Compound, Space group, System, Method, E_surf [J m-2]
GeSnO4, Cmmm, "(010) surface, 6.6 Å film", rigid-ion Morse (force field), 1.78